Calculated properties

With DFT-LDA, we obtain for a sheet of Pt3S2Se4 in C2/m (1 layer) a VBM depth below vacuum of 6.11 eV.

With GGA-PBE, we obtain for a neutral C interstitial in Au in Fm-3m (27-atom cell, from the pure elements) (remark: doubtful: it includes the strain energy of another functional's geometry) a defect formation enthalpy ΔH_f of 5.01 eV.

With GGA-PBEsol, we obtain for AlBNP in Pmm2 an average DOS within approximately ±0.4 eV of the Fermi level of 0.178 states/eV per atom.

Calculations on InAlO₃ in Imma with SevenNet-l3i5 (machine-learned potential) yield a mean atomic volume of 10.3 A^3/atom.

Calculations on the (10-10) surface of NiAs-type CrTe in P63/mmc (10.5 Å film) with MACE-MPA-0 (machine-learned potential) yield an E_surf of 0.47 J/m2.

With SCAN, we obtain for neutral Ti on the W site in TiWAl₆ in P4/mmm (32-atom cell, chemical potentials of the pure elements) (remark: doubtful: it includes the strain energy of another functional's geometry) a defect formation enthalpy ΔH_f of -1.24 eV.

With PW91, we obtain for neutral Ti on the Ba site in tetragonal barium titanate (40-atom supercell) (remark: doubtful: the moment doesn't fit the electron count, so bands are partly filled on this k-mesh) a total magnetization of the cell of 1.093 Bohr magnetons and a largest on-site spin moment of 0.862 Bohr magnetons.

With GGA-PBEsol, we obtain for a (001)-oriented surface of TiSi2-type titanium digermanide (10.9 Å thin film) an E_surf of 1.76 J/m2.

With GGA-PBEsol, we obtain for Ba₂YScSe₅ in Cmc2₁ an electron effective mass m* of 0.47 m0.

Calculations on a nanosheet of Ti₃WTe₆S₂ with GGA-PBEsol (remark: doubtful) yield a work function of 5.00 eV.

Calculations on a (112̄0)-oriented surface of ordered Zn₀.₅Hg₀.₅S₀.₅Te₀.₅ in R3m (8.6 Å thin film) with PBE+D3 (remark: doubtful: it includes the strain energy of another functional's geometry) yield an E_surf of 0.45 J/m2.

With r²SCAN, we obtain for a (110)-oriented surface of Ru₂PtNi in P4mm (5.7 Å thin film) an average DOS within approximately ±0.2 eV of the Fermi level of 1.179 states/eV per atom.